Computed values

* a-Al$_{2}$O$_{3}$ slab with 7.2 surface OH per nm², reaction C2H2N3* + H* → triazole at a full inhibitor layer of 1,2,4-triazole (bound by triazole + OH* → C2H2N3* + H2O; 2.7 per nm²), 1.11 nm² supercell: transition-state theory on ωB97M-V//r²SCAN+rVV10 (remark: r2SCAN+rVV10 missed its lab check on layers' densities and losses; one patch of a glass that a learned potential made; the slab has a lower form; with estimated vibrations) log10 of the rate constant of the forward reaction in s⁻¹ (250 °C) -9.5
* a-Si$_{3}$N$_{4}$ slab terminated by NH$_{2}$ (4.3 nm⁻²) and NH (4.3 nm⁻²), reaction C2H3O2* + H* → CH4 + CO2* at a full inhibitor layer of acetic acid (bound by AcOH + NH2* → C2H3O2* + NH3; 4.3 per nm²), 1.16 nm² supercell: transition-state theory on HSE06-D3(BJ)//r²SCAN+rVV10 (remark: r2SCAN+rVV10 missed its lab check on layers' densities and losses; its edge-sharing tetrahedra may be unusually reactive; one patch of a glass that a learned potential made; the slab has a lower form; with estimated vibrations) log10 of the rate constant of the forward reaction in s⁻¹ (250 °C) -24.1
* bare W(110), reaction C2H5S* → C2H4 + SH* at a full inhibitor layer of diethyl sulfide (bound by Et2S → C2H5S* + C2H5*; 2.7 per nm²), 1.48 nm² cell: transition-state theory on optB88-vdW//r²SCAN+rVV10 (remark: r2SCAN+rVV10 missed its lab check on layers' densities and losses; a higher saddle may lie on the way; with estimated vibrations) log10 of the rate constant of the forward reaction in s⁻¹ (250 °C) 0.6
* a-SiO$_{2}$ slab with 4.1 surface OH per nm², reaction C2H5O* → C2H4 + OH* at a full inhibitor layer of ethanol (bound by EtOH + OH* → C2H5O* + H2O; 3.4 per nm²), 1.45 nm² supercell: transition-state theory on ωB97M-V//r²SCAN+rVV10 (remark: r2SCAN+rVV10 missed its lab check on layers' densities and losses; one patch of a glass that a learned potential made; the slab has a lower form; with estimated vibrations) log10 of the rate constant of the forward reaction in s⁻¹ (250 °C) -12.1
* amorphous MoO3 with 4.1 OH per nm² (a model of molybdenum's native oxide), reaction C2H5O* → C2H4 + OH* at a full inhibitor layer of ethanol (bound by EtOH + OH* → C2H5O* + H2O; 3.4 per nm²), 1.46 nm² cell: transition-state theory on rev-vdW-DF2//r²SCAN+rVV10 (remark: r2SCAN+rVV10 missed its lab check on layers' densities and losses; from a constrained structure, not a true saddle; one patch of a glass that a learned potential made; with estimated vibrations) log10 of the rate constant of the forward reaction in s⁻¹ (250 °C) 0.2
* bare Ru(0001), reaction CH3O3S* → CH3O2S* + O* at a full inhibitor layer of methanesulfonic acid (bound by MeSO3H → CH3SO3* + ½ H2; 5.7 per nm²), 1.57 nm² cell: transition-state theory on optB88-vdW//r²SCAN+rVV10 (remark: r2SCAN+rVV10 missed its lab check on layers' densities and losses; with estimated vibrations) log10 of the rate constant of the forward reaction in s⁻¹ (250 °C) 1.6
* clean Mo(110), reaction CHO2* → CHO* + O* at a full inhibitor layer of HCOOH (bound by HCOOH → CHO2* + ½ H2; 7.2 per nm²), 1.54 nm² supercell: transition-state theory on rev-vdW-DF2//r²SCAN+rVV10 (remark: r2SCAN+rVV10 missed its lab check on layers' densities and losses; with estimated vibrations) log10 of the rate constant of the forward reaction in s⁻¹ (250 °C) -2.3
* amorphous WO$_{3}$ with 4.1 OH/nm² (model of the native oxide on W), reaction C2H5O* → C2H4 + O* + H* at a full inhibitor layer of ethanol (bound by EtOH + OH* → C2H5O* + H2O; 3.4 per nm²), 1.46 nm² supercell: transition-state theory on HSE06-D3(BJ)//r²SCAN+rVV10 (remark: r2SCAN+rVV10 missed its lab check on layers' densities and losses; a lower path may exist; may be too low, as electrons probably enter the slab's coarsely sampled conduction band; one patch of a glass that a learned potential made; with estimated vibrations) log10 of the rate constant of the forward reaction in s⁻¹ (250 °C) -3.7